AgCa2F7 (space group No. 2) was studied in DFT (r2SCAN), where its formation energy equals -2.97 eV per atom.

BaAg2SnTe4 (space group No. 23) was studied in HSEsol, where its formation energy equals -0.65 eV per atom.

CsAlCl4 (space group No. 140) was studied in r²SCAN+rVV10, where its formation energy equals -2.09 eV per atom.

Within DFT (PBE), NaSiBO4 (space group No. 82) is found to have a formation energy of -2.50 eV per atom.

Cs2TiCl4F2 (space group No. 12) was studied in r²SCAN+rVV10, where its formation energy equals -2.67 eV per atom.

Within DFT (r2SCAN), YMgPdGe2 (space group I-4m2) is found to have a formation energy of -0.76 eV per atom.

Within r²SCAN+rVV10, gamma-MnSe is found to have a formation energy of -0.90 eV per atom. In experiments on MnSe (cubic, Fm-3m), the formation enthalpy is -155.6 kJ/mol (298 K).

Cs3Co2I9 (space group No. 194) (without spin polarization) was studied in r²SCAN+rVV10, where its formation energy equals -0.87 eV per atom.